formula  space group  functional  remark  highest phonon wavenumber at q = 0 (without LO–TO splitting) [cm^-1]
Si3Ge7  R3m, #160  PET-OMat-S (machine-learned potential)  without LO-TO splitting  456